{"formula": "Rb2BaNpSe4", "sg": "P2/m", "xc": "r2SCAN+rVV10", "principal EFG component V_zz at the Ba site [×10²¹ V/m²]": 7.80, "EFG asymmetry parameter η at the Ba site": 0.99, "absolute value of eQV_zz/h at the barium nucleus [MHz]": 44.5, "highest pure quadrupole resonance frequency of barium [MHz]": 25.6}
{"formula": "Ca2LaNi3Pt6", "sg": "R-3m, #166", "xc": "r2SCAN", "principal EFG component V_zz at the Ca site [×10²¹ V/m²]": -0.19, "EFG asymmetry parameter η at the Ca site": 0.00, "absolute value of eQV_zz/h at the calcium nucleus [MHz]": 0.187, "highest pure quadrupole resonance frequency of calcium [MHz]": 0.040, "principal EFG component V_zz at the La site [×10²¹ V/m²]": 9.57, "EFG asymmetry parameter η at the La site": 0.00}
{"formula": "BaSnBi", "sg": "Cmcm, #63", "xc": "r2SCAN+rVV10", "principal EFG component V_zz at the Ba site [×10²¹ V/m²]": -0.42, "EFG asymmetry parameter η at the Ba site": 0.58, "absolute value of eQV_zz/h at the barium nucleus [MHz]": 2.39, "highest pure quadrupole resonance frequency of barium [MHz]": 1.26, "principal EFG component V_zz at the Sn site [×10²¹ V/m²]": -22.9, "EFG asymmetry parameter η at the Sn site": 0.18}
{"formula": "Li5CuTe3", "sg": "C2/c, #15", "xc": "r2SCAN", "principal EFG component V_zz at the Cu site [×10²¹ V/m²]": -1.22, "EFG asymmetry parameter η at the Cu site": 0.90, "absolute value of eQV_zz/h at the copper nucleus [MHz]": 6.50, "highest pure quadrupole resonance frequency of copper [MHz]": 3.66}